According to PBEsol+D3(BJ), Bi$_{2}$Cu$_{2}$O$_{2}$SSe (space group P4mm) has a volume per atom of 15.6 Å^3/atom.
According to DFT (PBEsol), titanium carbide (Ti$_{2}$C) (space group Pbcn) has a ρ(300 K) of 82.0 μΩ·cm.
At the optPBE-vdW level, intermetallic Hf$_{2}$TaIr (space group P4/mmm) (with the lattice vectors of Hf$_{2}$TaNi) (remark: without LO-TO splitting) shows a top zone-centre optical mode of 179 cm⁻¹.
At the r2SCAN meta-GGA level, intermetallic Ir$_{2}$PdZn$_{3}$ (space group P4/mmm) shows a volume per atom of 13.6 Å^3/atom.